Simulation summary

With HSE06 ΔSCF on r²SCAN+rVV10 geometries, we obtain for a surface Al atom (bonded to F and 3 O, and to C of the adsorbate; 1.4 Å below the adsorbate-free surface's top heavy atom) beside intact adsorbed AlMe3 on a-Al₂O₃ (7.2 F/nm²) (surface concentration Γ = 0.90 nm⁻²) (remark: its lab check passed, but had no case like this; one small patch, and a learned potential made the glass; the surface is metastable, as it has a lower form; partly dissociated, with a bond stretched by over 18%; its calibration, in a metal, may not carry over; at best metastable, as a reacted form is lower; a bond of the surface opens) an Al 2p3/2 BE (vs. E_vac of the adsorbate-free surface, one-point calibration to experiment) of 81.10 eV.